First-principles data

Task: estimate the GGA-PBEsol result for the (10$\bar{1}$0) hexagonal Mn$_{5}$Ir surface in P$\bar{6}$2m (15.1 Å film).
Answer: mean density of states in a window of roughly ±0.2 eV centred on E$_{F}$ 1.180 states/eV per atom

Q: What does rev-vdW-DF2 give for tetragonal BaIr$_{2}$Sn$_{2}$ in P4/nmm?
A: The mean density of states in a window of roughly ±0.2 eV centred on E$_{F}$ is 0.600 states/eV per atom.

Q: What does HSE06 give for the (010) monoclinic Ag$_{2}$Al surface in Cm (5.8 Å film) (remark: doubtful)?
A: The mean density of states in a window of roughly ±0.2 eV centred on E$_{F}$ is 0.215 states/eV per atom.

Q: What does r²SCAN+rVV10 give for the (10$\bar{1}$0) hexagonal NiIn$_{6}$Bi$_{2}$ surface in P$\bar{6}$2m (20.6 Å film) (remark: doubtful)?
A: The mean density of states in a window of roughly ±0.2 eV centred on E$_{F}$ is 0.420 states/eV per atom.

Q: What does GGA-PBEsol give for the (110) cubic MgYPdAu surface in F$\bar{4}$3m (11.9 Å film)?
A: The mean density of states in a window of roughly ±0.2 eV centred on E$_{F}$ is 0.617 states/eV per atom.

Task: estimate the r²SCAN+SOC result for the (100) tetragonal ZrNb$_{2}$N surface in P4/nmm (9.8 Å film).
Answer: mean density of states in a window of roughly ±0.2 eV centred on E$_{F}$ 0.786 states/eV per atom

Task: estimate the GGA-PBEsol result for tetragonal YCo$_{2}$P$_{2}$ in P4/nmm.
Answer: mean density of states in a window of roughly ±0.2 eV centred on E$_{F}$ 0.573 states/eV per atom, spin polarization ratio near the Fermi energy 14.76 %, G$_{Hill}$ 86.03 GPa, modulus of elasticity (Hill average) 222.3 GPa, elastic stiffness coefficient c$_{11}$ 279.0 GPa and elastic stiffness coefficient c$_{12}$ 96.75 GPa

Q: What does MVS give for the (10-10) surface of YAuIn in P-62m (19.8 Å film)?
A: The mean density of states in a window of roughly ±0.2 eV centred on E$_{F}$ is 0.524 states/eV per atom.